DFT results

Compound & System & Theory & Remark & Large-signal ε$_{r}$ (E ∥ b, ±1 MV/cm) & Field-induced polarization at 1 MV/cm along the b axis, for the stiffer field polarity [μC cm⁻²] & Stored energy density ∫E dP from 0 to 1 MV/cm along b, on the stiffer side of the P–E curve [J/cm³] & Electric-field-induced polarisation under 1 MV/cm in the more polarisable sense of the b axis [μC cm⁻²] & Stored energy density at 1 MV/cm along the b axis for the softer field polarity [J/cm³] \\
\hline
rutile TiO$_{2}$ with 2 Ti replaced by Zr in a supercell of 8 formula units & one quasi-random cell, stress-free, space group P1, the ideal rutile cell's axes a ≤ b, single domain at 0 K and fixed strain & r2SCAN+rVV10 with PBEsol's Born charges and ε∞ & this method missed its lab check; seems to include a switch that may be irreversible; the cell is polar, so this may be a frozen ferroelectric's response; undoped rutile TiO2 comes out much too soft & 269 & 10.15 & 4.72 & 37.33 & 4.86 \\